{"compound": "LaAmI6", "space_group": "P-6", "system": "1/1 SL", "method": "BLYP+U+SOC", "largest spin moment on one atom [μB]": 5.642, "largest orbital moment on one atom, in size [μB]": 2.322}
{"compound": "CrSCl", "system": "nanosheet", "method": "HSE06", "largest spin moment on one atom [μB]": 2.991}